A (110) slab of Ti₆C₅ (roughly 9 Å in thickness, outermost Ti sites occupied by Nb) was studied in r2SCAN, where its electronic density of states near the Fermi level (within about 0.2 eV) equals 0.399 states/eV per atom, its spin polarization near E_F equals 11.62 % and its maximum site-projected spin moment equals 0.148 μB. Within r²SCAN+D3(BJ)-ATM+SOC, an In dopant on an Au site (InAu) in Hf₂AuN (P6₃/mmc) (1-in-8 replacement) (remark: doubtful: it includes the strain energy of another functional's geometry) is found to have a ΔE_sub of 0.23 eV. a ThNiSi(110) slab (I4₁md) (7.1 Å thin film) was studied in r²SCAN+rVV10, where its electronic density of states near the Fermi level (within about 0.2 eV) equals 0.855 states/eV per atom. Within PET-OMat-S (machine-learned potential), IrCo₂Pt (R3̄m) is found to have an arithmetic mean of the Voigt and Reuss shear moduli of 116.0 GPa, a Hill-averaged Young's modulus of 287.7 GPa, a C11 of 393.1 GPa, a C12 of 113.0 GPa, a C13 of 78.65 GPa and a C33 of 343.1 GPa. A Si dopant on an As site (SiAs) (next to 4 Al) in Al₂BP₂As (P3m1) (1-in-8 replacement) was studied in r2SCAN (remark: doubtful: the moment doesn't fit the electron count, so bands are partly filled on this k-mesh), where its total magnetization of the cell equals 0.556 μB and its maximum site-projected spin moment equals 0.141 μB. Within HSE06, a neutral Y antisite on the Ca site (YCa) (site 1 of 2) in SrCa₂YSe₄ (P2/m) (32-atom simulation cell) is found to have an electronic density of states near the Fermi level (within about 0.4 eV) of 0.245 states/eV per atom. a Pt₂ZnGe₂(0001) slab (P3̄m1) (10.3 Å thin film) was studied in LDA (remark: doubtful: it includes the strain energy of another functional's geometry), where its surface energy per unit area equals 0.80 J m⁻². Within PBEsol, a B dopant on a N site (BN) in θ-TaN (P6̄m2) (1-in-18 replacement) is found to have a ΔE_sub of 3.18 eV.